Calculated properties

SCAN predicts that WIr2Co in I4/mmm has a net magnetization of 0.46 μB/atom. EV93 predicts that Al2Co7Ni in P3m1 (P = 20 GPa) has a net magnetization of 0.95 μB/atom. rVV10 predicts that Fe2MnNi in Fm-3m (same cell size and shape as Fe2MnPt) has a net magnetization of 2.24 μB/atom. r2SCAN gives TaMnCo2 in P4/mmm (spins parallel) a net magnetization of 0.95 μB/atom. WC gives MnCo2Pb in Fm-3m (on the lattice of MnCo2Sn) a net magnetization of 1.27 μB/atom. r²SCAN+rVV10 predicts that TiTaCo3Ir in R3m has a net magnetization of 0.63 μB/atom. r2SCAN gives UPd2Al3 in P6/mmm (remark: not the ground state) a net magnetization of 0.42 μB/atom. HSEsol gives CrCoPt6 in P4mm (under biaxial strain of +1% in the (001) plane) a net magnetization of 0.00 μB/atom. LDA+U+SOC predicts that GdVO4 in I41/amd has a net magnetization of 1.16 μB/atom. TM predicts that nickel(II) oxide in R-3m (-0.75% [1-100] uniaxial strain) has a net magnetization of 0.00 μB/atom. SCAN predicts that Co2NiAl in Fm-3m (+1.6% [111] uniaxial strain) has a net magnetization of 0.75 μB/atom. r²SCAN+rVV10 gives CoPtBr6 in C2/m (spins alternating (010) planes) a net magnetization of 0.00 μB/atom. PBEsol predicts that NbCr3C4 in Pm-3m (-3% (001) biaxial strain, out-of-plane dimension fixed) has a net magnetization of 0.23 μB/atom. PBEsol predicts that ScMnPd6 in P4/mmm has a net magnetization of 0.51 μB/atom. rVV10 gives RhCuF6 in C2/m (100% unlike-species pairs, C2/m ordering) a net magnetization of 0.25 μB/atom. HLE17 gives YFe2CoC in P4/mmm a net magnetization of 1.18 μB/atom.